Calculated properties

formula  symmetry  system  method  result
YNi2P2  P-3m1  -  r²SCAN  density of states within about 0.2 eV of the Fermi level 0.696 states/eV per atom; Drude plasma energy (mean over directions) 4.749 eV; Drude plasma energy (in the basal plane) 4.845 eV; Drude plasma energy (along c) 4.552 eV; resistivity times mean free path, ρλ (mean over directions) 11.22 10⁻¹⁶ Ω m²; resistivity times mean free path, ρλ (in the basal plane) 10.55 10⁻¹⁶ Ω m²
orthorhombic La2AlSn intermetallic  Amm2  -  r²SCAN  density of states within about 0.2 eV of the Fermi level 0.944 states/eV per atom; mean Fermi velocity 2.409 10⁵ m/s
tetragonal Sc2HfCu intermetallic  P4/mmm  -1% uniaxial strain parallel to [001]  LDA  density of states within about 0.2 eV of the Fermi level 1.008 states/eV per atom; mean Fermi velocity 2.866 10⁵ m/s
orthorhombic CuNb5 intermetallic  Cmmm  -  HSE  density of states within about 0.2 eV of the Fermi level 0.635 states/eV per atom; shear modulus (Hill average) 43.24 GPa; Young's modulus (Hill average) 120.0 GPa; Poisson's ratio (Hill average) 0.387; longitudinal speed of sound in a polycrystal 5.236 km/s; transverse speed of sound in a polycrystal 2.246 km/s
orthorhombic Ta4CuAu2 intermetallic  Cmmm  lattice fixed to that of Ta4CuNi2  WC  density of states within about 0.2 eV of the Fermi level 0.641 states/eV per atom
tetragonal TaNb5Ru2 intermetallic  I4/mmm  -  GGA-PBEsol  density of states within about 0.2 eV of the Fermi level 0.622 states/eV per atom
trigonal Hf2S3Te  P3m1  -  OFR2  density of states within about 0.2 eV of the Fermi level 0.217 states/eV per atom
orthorhombic TaPd5 intermetallic  Cmmm  biaxially strained by +1.6% in the (010) plane  rev-vdW-DF2  density of states within about 0.2 eV of the Fermi level 0.536 states/eV per atom